{"formula": "Fr2Ni3S4", "sg": "Fmmm", "case": "neutral Fr vacancy, 36-atom cell, from the pure elements", "xc": "hybrid DFT (HSE06)", "remark": "doubtful: it includes the strain energy of another functional's geometry", "defect formation enthalpy ΔHf [eV]": 2.91}
{"formula": "Na2O6TeTi", "sg": "R-3, #148", "case": "neutral Te_Ti center, 40-atom cell, from the pure elements", "xc": "hybrid DFT (HSE06)", "remark": "doubtful: it includes the strain energy of another functional's geometry", "defect formation enthalpy ΔHf [eV]": 8.49}
{"formula": "BiN2SnTi4", "sg": "P-6m2, #187", "case": "neutral V_Bi center, 32-atom cell, from the pure elements", "xc": "hybrid DFT (HSE06)", "remark": "doubtful: it includes the strain energy of another functional's geometry", "defect formation enthalpy ΔHf [eV]": 0.74}
{"formula": "Pb5SSe3Te", "sg": "Cm, #8", "case": "neutral V_Pb center (next to 2 S, 3 Se and 1 Te), 30-atom cell, from the pure elements", "xc": "DFT (r2SCAN)", "remark": "doubtful", "defect formation enthalpy ΔHf [eV]": 2.14}
{"formula": "Cd5MgS2Te4", "sg": "Cm, #8", "case": "neutral V_Te center (site 3 of 4), 24-atom cell, from the pure elements", "xc": "DFT-PBEsol", "defect formation enthalpy ΔHf [eV]": 2.38}
{"formula": "CaAsN", "sg": "P21/m", "case": "neutral N vacancy, 48-atom cell, from the pure elements", "xc": "PBEsol+D3(BJ)", "remark": "doubtful: it includes the strain energy of another functional's geometry", "defect formation enthalpy ΔHf [eV]": 0.94}
{"formula": "C2SiTa", "sg": "R3m, #160", "case": "neutral Ta_Si center, 28-atom cell, from the pure elements", "xc": "DFT (r2SCAN)", "defect formation enthalpy ΔHf [eV]": -0.42}
{"formula": "As2CsNaPt", "sg": "C2/c, #15", "case": "neutral V_Cs center, 30-atom cell, from the pure elements", "xc": "DFT (r2SCAN)", "defect formation enthalpy ΔHf [eV]": 1.79}